formula & method & remark & result \\
\hline
amorphous SnO2-Ga2O3-In2O3 (14.7 mol% Ga2O3 and 13.5 mol% In2O3, balance SnO2) & r2SCAN+rVV10 & a learned potential made the glass & density ρ 6.278 g/cm3; modulus of elasticity 116 GPa; average cation coordination number 5.58; bond length averaged over all bonds 2.056 angstrom; ΔE_f -1.80 eV atom⁻¹ \\
amorphous ZrO2-Lu2O3 (molar ratio 78.8:21.2) & r²SCAN & a learned potential made the glass & static dielectric constant 21.3 \\
amorphous Bi2O3-Ga2O3-TeO2 (molar ratio 40.4:35.1:24.6) & r2SCAN+rVV10 & a learned potential made the glass & density ρ 6.802 g/cm3; modulus of elasticity 52.5 GPa; average cation coordination number 4.75; bond length averaged over all bonds 2.102 angstrom; ΔE_f -1.54 eV atom⁻¹ \\
amorphous HfO2-La2O3 (molar ratio 68.4:31.6) & r²SCAN & a learned potential made the glass & static dielectric constant 21.3 \\
amorphous Ta2O5-TiO2 (molar ratio 44.9:55.1) & r2SCAN with HSE06's shift & a learned potential made the glass & calculated Tauc gap energy E_T 4.23 eV; refractive index n at λ = 633 nm 2.213 \\
amorphous Te45Sb25S25As5 & r2SCAN+rVV10 & a learned potential made the glass & density ρ 5.168 g/cm3; modulus of elasticity 20.4 GPa; mean coordination number (MCN) 2.45; bond length averaged over all bonds 2.692 angstrom; ΔE_f -0.0360 eV atom⁻¹ \\
amorphous HfO2-TiO2-Y2O3-Al2O3 (molar ratio 53.3:28.4:13.6:4.7) & r²SCAN & a learned potential made the glass & static dielectric constant 19.4 \\
amorphous Al2O3-SrO-TiO2-SiO2 (molar ratio 37.9:42.8:11:8.3) & r²SCAN & a learned potential made the glass & formation energy E_f -3.191 eV atom⁻¹ \\
amorphous Al2O3-SiO2-P2O5 (molar ratio 27.6:50.7:21.6) & r2SCAN with HSE06's shift & a learned potential made the glass & calculated Tauc gap energy E_T 7.11 eV; refractive index n at λ = 633 nm 1.494 \\
amorphous Se68Ge16As9Si7 & r2SCAN with HSE06's shift & a learned potential made the glass; this method failed a lab check: Tauc gap, between like materials & calculated Tauc gap energy E_T 1.85 eV \\
amorphous Si34Zr34Ti32 oxide & r2SCAN with HSE06's shift & a learned potential made the glass & calculated Tauc gap energy E_T 4.47 eV; refractive index n at λ = 633 nm 1.974 \\
amorphous Al0.58Si0.42O1.14N0.38 & r2SCAN+rVV10 & a learned potential made the glass & density ρ 2.896 g/cm3; modulus of elasticity 145 GPa; average cation coordination number 4.19; bond length averaged over all bonds 1.762 angstrom; ΔE_f -2.56 eV atom⁻¹ \\
amorphous As39Sb26Se35 & r2SCAN+rVV10 & a learned potential made the glass & density ρ 5.098 g/cm3; modulus of elasticity 20.6 GPa; mean coordination number (MCN) 2.71; bond length averaged over all bonds 2.584 angstrom; ΔE_f -0.0252 eV atom⁻¹ \\
amorphous Te59As35Si6 & r2SCAN+rVV10 & a learned potential made the glass & density ρ 5.249 g/cm3; modulus of elasticity 21.6 GPa; mean coordination number (MCN) 2.53; bond length averaged over all bonds 2.635 angstrom; ΔE_f 0.0968 eV atom⁻¹ \\
amorphous Hf73Ti19Sc8 oxide & r²SCAN & a learned potential made the glass & static dielectric constant 20.5 \\
amorphous ZnO-ZrO2 (molar ratio 71:29) & r²SCAN & a learned potential made the glass & static dielectric constant 16.5 \\